{"compound": "amorphous InGaZnO4 (cooled at 270 K/ps)", "system": "O atom (bonded to 1 In, 1 Ga and 2 Zn; to 1 In, 1 Ga and 1 Zn without the defect; 2.52 Å from the defect) at an O vacancy holding one H (charge -1; as H on metal; the missing O was bonded to 1 In, 1 Ga and 1 Zn; nearest metals Zn at 1.6 Å, In at 2.0 Å, Ga at 2.5 Å, Zn at 3.1 Å and Zn at 3.5 Å)", "method": "HSE06 on r²SCAN geometries", "remark": "such values missed their lab check; a learned potential made the glass; it may ionize in a larger cell; metals trap two of the electrons, and in HSE06 such forms are almost never as stable as charge +1; includes a lasting rearrangement of the glass", "¹⁷O C_Q [MHz]": -2.18}